Computed values

Cu (Fm-3m, cubic), cleavage fracture on a (111) plane decorated with Bi_Cu substitutional defects, 9.04 Bi per nm² or 1 per 2 primitive cells of the plane, neutral cell, cut between atomic planes 2.06 Å apart / r2SCAN (remark: not checked against measurements; the guests by themselves already part the crystal) / change in unrelaxed cleavage energy per Bi atom with respect to the pristine crystal -1.51 eV / maximum traction under rigid separation 6.08 GPa / relative change in maximum cleavage stress compared with the pristine crystal -72.6 %